At the PET-OMat-S (machine-learned potential) level, a Hᵢ⁰ center in HfTi₂GeO₈ [Pm] (relative to the pure elements, supercell of 24 atoms) shows a formation energy of 0.34 eV.
At the WC level, ZrTa2Ge6 [C222] shows a calculated energy band gap of 0.00 eV.